DFT results

Q: What does LAK on r2SCAN geometries give for an In atom (bonded to 5 O; to 6 O without the defect; 3.98 Å from the defect) at an O vacancy holding one H (charge +1; as H on metal; the missing O was bonded to 2 Ga and 1 Zn; nearest metals Ga at 1.8 Å, Ga at 2.0 Å, Zn at 2.7 Å, Zn at 2.9 Å and Zn at 3.2 Å) in a-InGaZnO4 (cooling rate 3 K/ps) (remark: such values missed their lab check, which had only other elements; a learned potential made the glass)?
A: The quadrupole coupling C_Q of ¹¹⁵In is -409 MHz.